DFT results

| crystal | space group | case | method | remark | result |
|---|---|---|---|---|---|
| tin diselenide | No. 166 | free-standing 2D crystal, 3-layer | r²SCAN+D3(BJ) | - | IP 6.30 eV |
| GaMg2PN4 | No. 31 | As_N center (site 3 of 3), substitution level 1/16 | r2SCAN meta-GGA | doubtful | ΔE_sub 2.82 eV |
| SnZn8Au6 | No. 148 | Co_Zn center (6-fold site), substitution level 1/16 | PBEsol+DMFT | - | long-time d-shell moment in the paramagnet (maximum over sites) 1.891 μ_B; largest instantaneous d-shell moment m_inst 1.973 μ_B |
| ordered Ba0.5Sr0.5Tl2S2 | No. 10 | - | HSE06 hybrid DFT | doubtful: it includes the strain energy of another functional's geometry | enthalpy of mixing ΔH_mix from the R-3m end members BaTl2S2 and SrTl2S2 4.082 meV per atom |